Simulation summary

- orthorhombic AgSbS (100) (No. 62), 12.3 Å thick layer: DFT-HSE06 E$_{surf}$ 0.2 J/m2
- tetragonal MnAu$_4$Ag (101) (No. 123), 12.5 Å thick layer: WC (remark: not the ground state; doubtful: it includes the strain energy of another functional's geometry) E$_{surf}$ 1.4 J/m2
- tetragonal Ca$_4$AuZn (110) (No. 123), 10.3 Å thick layer: DFT-r2SCAN E$_{surf}$ 0.6 J/m2
- tetragonal MgLaPd$_2$Al (100) (No. 129), 12.8 Å thick layer: DFT-HSE06 (remark: doubtful: it includes the strain energy of another functional's geometry) E$_{surf}$ 1.0 J/m2
- Bi (P63/mmc), (10-11) surface, 7.7 Å film: DFT (LDA) (remark: doubtful: it includes the strain energy of another functional's geometry) E$_{surf}$ 0.6 J/m2 [expt.: Bi (phase not stated): mean surface energy = 0.5 J/m² (513 K)]
- cubic SrCaSi (110) (No. 216), 7.8 Å thick layer: DFT-PBEsol E$_{surf}$ 0.7 J/m2
- monoclinic SrPt$_2$SnAs (010) (No. 11), 4.5 Å thick layer: PET-OMAD-S (machine-learned potential) E$_{surf}$ 0.7 J/m2
- hexagonal YPt$_2$Ge (11$\bar{2}$0) (No. 194), 10.8 Å thick layer: r2SCAN+SOC (remark: doubtful: it includes the strain energy of another functional's geometry) E$_{surf}$ 1.4 J/m2
- monoclinic Sr$_3$Cu$_2$In$_4$ (110) (No. 12), 17.2 Å thick layer: PET-MAD-S 1.6 (machine-learned potential) (remark: doubtful: the cells may differ in a second way, such as a distortion that only some of them made, so their differences needn't come from the stated change) E$_{surf}$ 0.6 J/m2
- rhombohedral Mg$_2$Pb$_3$S$_3$Se$_2$ (11$\bar{2}$0) (No. 166), 4.0 Å thick layer: PET-MAD-S 1.6 (machine-learned potential) E$_{surf}$ 0.2 J/m2
- tetragonal MnFeCoNi (100) (No. 119), 5.2 Å thick layer: DFT-PBEsol E$_{surf}$ 2.9 J/m2
- α-B (R-3m), (10-11) surface, 12.0 Å film: SOGGA E$_{surf}$ 2.7 J/m2
- monoclinic SrTeO$_4$ (010) (No. 13), 12.1 Å thick layer: DFT (LDA) (remark: doubtful: it includes the strain energy of another functional's geometry) E$_{surf}$ 0.6 J/m2
- rhombohedral CuAlSe$_2$ (11$\bar{2}$0) (No. 160), 5.9 Å thick layer: DFT-PBEsol E$_{surf}$ 0.4 J/m2
- orthorhombic K$_2$Pd$_3$Te$_4$ (001) (No. 69), 20.2 Å thick layer: DFT-PBEsol E$_{surf}$ 0.1 J/m2
- tetragonal ScFeC$_2$ (100) (No. 129), 5.0 Å thick layer: SevenNet-0 (machine-learned potential) E$_{surf}$ 1.9 J/m2